Calculated properties

When triclinic Ir4SeO7 (No. 1) (far pair) is calculated with HSE06 (remark: doubtful: it includes the strain energy of another functional's geometry), the pair interaction energy (negative = attractive) is -0.730 eV.

When SrBiBS4 (C2/m) is calculated with r2SCAN, the orientationally averaged effective hole mass (harmonic average) is 0.645 mₑ.

We ran PBEsol on trigonal Ta4WTiC6 (No. 156) and found that its density of electronic states g(E) within roughly 0.4 eV on either side of the Fermi level is 0.311 states/eV per atom.

When hexagonal Zr5GaSn3 (No. 193) is calculated with r2SCAN+SOC, the density of electronic states g(E) within roughly 0.4 eV on either side of the Fermi level is 0.599 states/eV per atom.